{"formula": "β-gallium(III) oxide", "sg": "C2/m, no. 12", "case": "vacancy–Al complex (V_O–Al_Ga), mean bond lengths 1.91 Å to the 3 Ga neighbours of the O site and 2.00 Å to the 6 O neighbours of the Ga site, net magnetization 1 μB at charge +1 and 0 μB at charge 0, metastable configuration of charge 0", "xc": "HISS", "remark": "one charge is never the lowest (negative U); the pair isn't bound at some charges; the host also self-traps holes; such values missed their lab check", "vertical transition energy for radiative hole capture, initial charge state 0 [eV]": 1.35, "vertical photoionisation energy for hole release from charge state +1 [eV]": 5.03}
{"formula": "Si nitride Si-N scission by H3PO4 (Si(NH2)2(OH)-NHSiH3 cluster, aqueous phase)", "case": "with 6 extra explicit water molecules and 1 M etchant, via an associative route", "xc": "ωB97M-V/SMD//B3LYP-D4", "remark": "this method missed its lab check", "relative electronic energy of intermediate 3 (adduct, separated reactants as zero) [kJ/mol]": -132.9, "TS4 electronic energy for the H-transfer step referenced to the reactants at infinite separation [kJ/mol]": -123.9, "electronic energy of INT4 (adduct) relative to the separated reactants [kJ/mol]": -134.2, "electronic energy of the fifth transition state relative to the separated reactants (2 H transfers) [kJ/mol]": -115.0, "electronic energy ΔE of intermediate 5 (adduct) with respect to the free reactants [kJ/mol]": -172.6, "TS6 electronic energy relative to the reactant asymptote, Si-N bond cleavage [kJ/mol]": -134.5}
{"formula": "aqueous cleavage of the Si-Si bond of SiF3-SiF3 (a cluster model of silicon) by F⁻", "case": "with 3 extra explicit water molecules and 1 M etchant, via an associative route", "xc": "r2SCAN-D4/SMD//B3LYP-D4", "remark": "this method missed its lab check", "Gibbs free energy of INT4 relative to the separated reactants (bond broken, new group on the centre) at 25 °C [kJ/mol]": -30.4, "free energy of the product complex with respect to the isolated reactants at 25 °C [kJ/mol]": -166.3}
{"formula": "SiO2 on Si0.5Ge0.5(001) coherently strained to Si", "case": "Si dangling bond (backed by two Si and one Ge, a centre of the Pb family) with added F near the interface, 0.9 Å from interface 1 on the Si0.5Ge0.5 side", "xc": "HISS", "remark": "one site in one model; shallow levels aren't counted; a lower structure may be missing", "equilibrium defect charge state across the full band gap of Si0.5Ge0.5 [e]": 0.00}
{"formula": "vacuum-separated Hf0.5Zr0.5O2 (011) slab containing 8 cation planes and constructed from the non-centrosymmetric orthorhombic structure (space group Pca2_1)", "case": "1 H2O adsorbed for every 37 Å² of each face, alternately stacked Hf and Zr planes, polar direction parallel to c", "xc": "LDA on r2SCAN+rVV10 geometries", "remark": "the same calculation in r2SCAN+rVV10 missed its lab check; includes the effect of the field from its faces' net charge; the bare film is only metastable; it may have no barrier to the lower form; only metastable", "average adsorption energy E_ads per H2O molecule, referenced to the clean slab (negative if favourable) [eV]": -2.143}
{"formula": "SiH2(NEt2)2 adsorbed on bare β-Si3N4(0001)", "case": "coverage 0.67 per nm², reacted: split into SiC8H21N2 (on N and Si) and H (on Si), 1 Si-H bond opened", "xc": "RPBE-D3//r2SCAN+rVV10", "remark": "not checked against measurements; the surface is metastable, as it has a lower form; other products may be lower", "reactive adsorption energy relative to the gas-phase molecule (negative = exothermic) [eV]": -4.68}
{"formula": "clean Pt(111)", "case": "Cl atom (bonded to 3 Pt of the surface; one of 2 alike) of reacted Cl2 (split into 2 × Cl (on Pt)), adsorbed at a surface density of 0.94 × 10¹⁴ per cm²", "xc": "RPBE ΔSCF on r2SCAN+rVV10 geometries", "remark": "not checked against measurements; other products may be lower", "Cl 2p3/2 XPS BE shift (ref. Cl bonded to Cl in Cl2 gas, adsorbate-free surface WF added) [eV]": -3.83}
{"formula": "O vacancy near the amorphous La2O3/amorphous HfO2 interface", "case": "3-coordinated site (all Hf) in amorphous HfO2, 5.2 Å away from interface 2", "xc": "HISS", "remark": "one site in one model; the glass itself may hold the carrier; the same calculation in HSE06 missed its lab check", "E(-1/-2) − EV, with EV of amorphous La2O3 [eV]": 4.88}